compound  space group  system  functional  remark  result
Ag2SrI4  #12  -  DD-r²SCANH  -  calculated band gap 4.55 eV
ordered ZnGe0.5Si0.5Sb0.5As1.5  #1  -  DFT (PBEsol)  -  shear modulus (Hill average) 38.29 GPa; Young's modulus (Hill average) 96.33 GPa; highest zone-centre vibration of the computed cell 371.9 cm⁻¹; energy of mixing from Zn2GeSiAs4 and Zn2GeSiSb4 in the I-4 structure 15.60 meV/atom; Poisson's ratio (Hill average) 0.258; longitudinal speed of sound in a polycrystal 4.760 km/s
Li2InI3  #115  P = 4 GPa  r2SCAN meta-GGA  without LO-TO splitting  highest zone-center phonon 427 cm-1
Mn2AlSi  I4mm  -  PET-OMat-S (machine-learned potential)  -  volume 13.0 Å³/atom
Na2Li2SnO4  #12  -1.5% axial strain in the [100] direction  DFT-LDA  -  volume 11.4 Å³/atom
Ti3Ru2Ir  P4/mmm  -  HSE06 hybrid DFT  -  calculated band gap 0.00 eV
Tl3InP2Sb2  C2  on the lattice of Tl3InP2Bi2  DFT (PBEsol)  without LO-TO splitting  highest zone-center phonon 276 cm-1
Ge7STe6  #166  in the Sn7STe6 lattice  HSE06 hybrid DFT  -  calculated smallest direct gap 1.052 eV
ordered Mg0.25Hg0.25Zn0.5S  #121  -  PET-OMat-S (machine-learned potential)  -  lowest optical phonon at the zone centre (negative if imaginary) 53.80 cm⁻¹
Li2ZrP2  #164  -  HSE06 hybrid DFT  -  shear modulus (Hill average) 54.60 GPa; Young's modulus (Hill average) 130.4 GPa; elastic constant C11 155.9 GPa; elastic constant C12 38.61 GPa; elastic constant C13 34.27 GPa; elastic constant C33 119.1 GPa
ordered Mg0.2Zn0.8O  #12  -  DFT (PBEsol)  -  shear modulus (Hill average) 76.46 GPa; Young's modulus (Hill average) 201.0 GPa; Poisson's ratio (Hill average) 0.314; longitudinal speed of sound in a polycrystal 6.690 km/s; transverse speed of sound in a polycrystal 3.482 km/s
ordered WSe0.25S0.75Te  #8  -  SOGGA  doubtful: it includes the strain energy of another functional's geometry  formation energy -0.44 eV/atom